Simulation summary

formula & space group & method & result \\
\hline
CuAu3Zn6 & P21/m & r²SCAN & Fermi-level DOS including spin-orbit effects 0.24 per eV per atom \\
monoclinic TiTaSe$_{4}$ & C2/m & r2SCAN+rVV10 & Fermi-level DOS including spin-orbit effects 0.39 per eV per atom \\
tetragonal CaInBi$_{2}$ & P4/mmm & r2SCAN+rVV10 & Fermi-level DOS including spin-orbit effects 0.40 per eV per atom \\
LaAu8Zn4 & I4/mmm & r²SCAN & Fermi-level DOS including spin-orbit effects 0.32 per eV per atom \\
orthorhombic Mn$_{3}$FeIr$_{4}$ & Pmmm & r²SCAN & Fermi-level DOS including spin-orbit effects 0.66 per eV per atom; cohesive energy with SOC 5.36 eV per atom \\
β-PdBi & - & r²SCAN & Fermi-level DOS including spin-orbit effects 0.51 per eV per atom \\
orthorhombic GdOsB$_{4}$ & Pbam & r²SCAN & Fermi-level DOS including spin-orbit effects 0.14 per eV per atom \\
ScPt3Ge2 & C2/m & r²SCAN & Fermi-level DOS including spin-orbit effects 0.37 per eV per atom \\
tetragonal Fe$_{2}$IrPt$_{9}$ & P4/mmm & r²SCAN & Fermi-level DOS including spin-orbit effects 0.94 per eV per atom; cohesive energy with SOC 5.31 eV per atom \\
orthorhombic Y$_{3}$IrC$_{4}$ & Immm & r²SCAN & Fermi-level DOS including spin-orbit effects 0.33 per eV per atom; cohesive energy with SOC 6.60 eV per atom \\
trigonal Ti$_{3}$TaIn$_{2}$C$_{2}$ & P3m1 & r²SCAN & Fermi-level DOS including spin-orbit effects 0.32 per eV per atom \\
Hf4CP2N & P-3m1 & r²SCAN & Fermi-level DOS including spin-orbit effects 0.33 per eV per atom; cohesive energy with SOC 6.81 eV per atom \\
TiTa3Cr8 & R3m & r²SCAN & Fermi-level DOS including spin-orbit effects 0.66 per eV per atom; cohesive energy with SOC 4.54 eV per atom \\
tetragonal HgIn$_{8}$ & I4/mmm & r²SCAN & Fermi-level DOS including spin-orbit effects 0.42 per eV per atom \\
MnCu15Au4 & P4/mmm & r²SCAN & Fermi-level DOS including spin-orbit effects 0.31 per eV per atom \\
Y3Pd12Sn & P4/mmm & r²SCAN & Fermi-level DOS including spin-orbit effects 0.30 per eV per atom \\
Y4Au9Al13 & P-6m2 & r²SCAN & Fermi-level DOS including spin-orbit effects 0.35 per eV per atom \\
orthorhombic BaSrSn$_{2}$Sb & Imm2 & r2SCAN+rVV10 & Fermi-level DOS including spin-orbit effects 0.36 per eV per atom \\
monoclinic Sn$_{6}$SbAs$_{2}$Te$_{3}$ & C2/m & r2SCAN+rVV10 & Fermi-level DOS including spin-orbit effects 0.53 per eV per atom \\
FeSnIrO6 & P-31c & r2SCAN+U & Fermi-level DOS including spin-orbit effects 0.15 per eV per atom \\
tetragonal Zr$_{4}$TiSiSb$_{2}$ & I4/mcm & r²SCAN & Fermi-level DOS including spin-orbit effects 0.68 per eV per atom \\
tetragonal HfMnRh$_{6}$ & P4/mmm & r²SCAN & Fermi-level DOS including spin-orbit effects 0.88 per eV per atom; cohesive energy with SOC 5.58 eV per atom \\
WCrRh6 & P-6m2 & r²SCAN & Fermi-level DOS including spin-orbit effects 0.85 per eV per atom; cohesive energy with SOC 5.53 eV per atom \\
La12Co6Bi & Im-3 & r²SCAN & Fermi-level DOS including spin-orbit effects 0.62 per eV per atom \\
orthorhombic Y$_{5}$Rh$_{2}$Te$_{2}$ & Cmce & r2SCAN+rVV10 & Fermi-level DOS including spin-orbit effects 0.49 per eV per atom \\
monoclinic Ca$_{6}$CuAu$_{3}$ & P2$_{1}$/m & r²SCAN & Fermi-level DOS including spin-orbit effects 0.64 per eV per atom \\
hexagonal Sc$_{2}$BiP & P6$_{3}$/mmc & r²SCAN & Fermi-level DOS including spin-orbit effects 0.49 per eV per atom \\
tetragonal Mg$_{5}$Ga$_{2}$Sn & I4/mcm & r²SCAN & Fermi-level DOS including spin-orbit effects 0.37 per eV per atom \\
tetragonal La$_{7}$Bi$_{2}$SbN$_{2}$ & I4/mmm & r2SCAN+rVV10 & Fermi-level DOS including spin-orbit effects 0.80 per eV per atom \\
orthorhombic La$_{6}$Pt$_{2}$Sn & Immm & r²SCAN & Fermi-level DOS including spin-orbit effects 0.95 per eV per atom \\
tetragonal FePdAu$_{2}$ & P4/mmm & r²SCAN & Fermi-level DOS including spin-orbit effects 0.47 per eV per atom \\
Hg2SnI2 & Cmmm & r2SCAN+rVV10 & Fermi-level DOS including spin-orbit effects 0.08 per eV per atom \\